{"formula": "cubic InP", "sg": "F-43m", "case": "H–vacancy defect pair (Hᵢ–V_In), Q = -1, S = 1/2, point group ~Cs", "xc": "DD-PBE0 on HSE06 geometries", "net spin magnetization summed over all H sites [electrons]": 0.01, "net spin magnetization summed over all In sites [electrons]": 0.04, "net spin magnetization summed over all P sites [electrons]": 0.94}
{"formula": "amorphous In-Ga-O with In:Ga = 3:1", "case": "O atom (bonded to 4 In; 2.95 Å from the defect) at an O vacancy (charge +2; the missing O was bonded to 4 In; nearest metals In at 2.1 Å, In at 2.2 Å, In at 2.4 Å, In at 2.6 Å and In at 3.5 Å)", "xc": "r2SCAN meta-GGA", "remark": "not checked against measurements; a learned potential made the glass; the structure isn't a minimum in HSE06; without the cell's charged background, about 0.2 eV higher per unit of positive charge; with the core hole its sign may differ", "initial-state O 1s binding energy relative to the average for oxygen in the defect-free film [eV]": 0.30, "initial-state O 1s core-level shift (CLS) from the same atom's binding energy in the pristine structure [eV]": 0.01}
{"formula": "individual Na atom on the (100) surface of Mo", "xc": "RPBE", "remark": "the same calculation in r2SCAN+rVV10 missed its lab check on metal adatoms", "adatom adsorption energy, E_ads = E(slab+atom) − E(slab) − E(atom) [eV]": -1.675}
{"formula": "polar o-ZrO₂ with 3.12% of the cations replaced by Be and 1.56% of the O sites left vacant as compensation", "case": "epitaxially strained to the (111) plane of the polar phase at +2% biaxial strain, in its own lowest-energy orientation, single Zr₃₁BeO₆₃ SQS", "xc": "r2SCAN+rVV10", "cell volume per cation [Å³]": 34.64, "average in-plane normal stress, (σ1 + σ2)/2, tension positive [GPa]": 4.6}